Computed values

* K2Sc2Sb2O [I4/mmm]: r²SCAN+rVV10 absorption of a small sphere in water (400 to 700 nm) 9.5 μm²/μm³, absorption of a small sphere in water (700 to 1350 nm) 3.6 μm²/μm³
* La6YS8 [Fm-3m, cubic]: r²SCAN+rVV10 absorption of a small sphere in water (400 to 700 nm) 16 μm²/μm³, absorption of a small sphere in water (700 to 1350 nm) 33 μm²/μm³
* SrRhGeSi2 [I4mm, tetragonal]: r2SCAN meta-GGA absorption of a small sphere in water (400 to 700 nm) 18 μm²/μm³, absorption of a small sphere in water (700 to 1350 nm) 4.9 μm²/μm³
* TaRhAu [Imm2]: r2SCAN meta-GGA absorption of a small sphere in water (400 to 700 nm) 6.3 μm²/μm³, absorption of a small sphere in water (700 to 1350 nm) 4.5 μm²/μm³
* CaLa2InN [P4/mmm, tetragonal]: r²SCAN+rVV10 absorption of a small sphere in water (400 to 700 nm) 19 μm²/μm³, absorption of a small sphere in water (700 to 1350 nm) 5.7 μm²/μm³
* La2Pd5Au12 [R-3m]: r2SCAN meta-GGA absorption of a small sphere in water (400 to 700 nm) 17 μm²/μm³, absorption of a small sphere in water (700 to 1350 nm) 5.6 μm²/μm³
* Y6RhPt5 [Immm, orthorhombic]: r2SCAN meta-GGA absorption of a small sphere in water (400 to 700 nm) 30 μm²/μm³, absorption of a small sphere in water (700 to 1350 nm) 7.2 μm²/μm³
* CaMg4Au2 [P42/mnm, tetragonal]: r2SCAN meta-GGA absorption of a small sphere in water (400 to 700 nm) 17 μm²/μm³, absorption of a small sphere in water (700 to 1350 nm) 3.1 μm²/μm³
* La4Ga2Sn5 [P2/m, monoclinic]: r2SCAN meta-GGA absorption of a small sphere in water (400 to 700 nm) 14 μm²/μm³, absorption of a small sphere in water (700 to 1350 nm) 5.0 μm²/μm³
* Ca3Zn9Ga2 [Immm, orthorhombic]: r2SCAN meta-GGA absorption of a small sphere in water (400 to 700 nm) 14 μm²/μm³, absorption of a small sphere in water (700 to 1350 nm) 3.5 μm²/μm³
* MgHf2Au6 [C2/m, monoclinic]: r2SCAN meta-GGA absorption of a small sphere in water (400 to 700 nm) 13 μm²/μm³, absorption of a small sphere in water (700 to 1350 nm) 6.3 μm²/μm³
* YPtSn3 [I4mm]: r2SCAN meta-GGA absorption of a small sphere in water (400 to 700 nm) 11 μm²/μm³, absorption of a small sphere in water (700 to 1350 nm) 3.4 μm²/μm³